DFT results

Calculations on a nitrogen-on-oxygen substitution adjacent to an arsenic-on-silicon substitution in alpha-quartz silica (charge +1, spin 1/2, about C1 symmetry, nucleus: Si with 3 O at 1.59 to 1.60 Å and 1 N at 1.76 Å, 1.76 Å from the atom with the most spin) with DFT-HSE06 yield a Voronoi spin population of the atom of -0.001 electrons, an integrated s spin density inside the atomic PAW sphere of -0.004 electrons, a Np↑ − Np↓ in the atom's PAW sphere of -0.008 electrons and a Nd↑ − Nd↓ in the atom's PAW sphere of 0.002 electrons.
Calculations on B on C's site next to B on C's site in 4H-SiC (P63mc) (4H polytype, charge -1, spin 1/2, on the quasi-cubic site of C and the quasi-cubic site of C, about Cs symmetry, nucleus: Si with 3 C at 1.88 to 1.91 Å and 1 B at 1.96 Å, 1.96 Å from the atom with the most spin, mean of 2 alike) with r2SCAN on HSE06 geometries yield a Voronoi spin population of the atom of 0.060 electrons.
With DD-PBE0 on HSE06 geometries, we obtain for interstitial iron adjacent to substitutional indium in diamond cubic silicon (charge +1, spin 2, about Cs symmetry, nucleus: Si with 4 Si at 2.34 to 2.40 Å and 1 Fe at 2.84 Å, 2.84 Å from the atom with the most spin, mean of 2 alike) a Voronoi spin population of the atom of 0.001 electrons.
Calculations on a chromium-on-hafnium substitution in monoclinic hafnium oxide (P2₁/c) (charge -2, spin 2, about C1 symmetry, nucleus: Hf with 7 O at 2.04 to 2.28 Å, 3.48 Å from the atom with the most spin, mean of 2 alike) with DFT-HSE06 yield a Voronoi spin population of the atom of 0.004 electrons and a Nd↑ − Nd↓ in the atom's PAW sphere of 0.004 electrons.
Calculations on a phosphorus-on-silicon substitution adjacent to a phosphorus-on-silicon substitution in β-silicon nitride (charge +1, spin 1/2, about C1 symmetry, nucleus: P with 4 N at 1.58 to 1.67 Å, part of the defect, 3.11 Å from the atom with the most spin) with PBEsol on HSE06 geometries (remark: this charge is never the stable one) yield a Voronoi spin population of the atom of 0.052 electrons.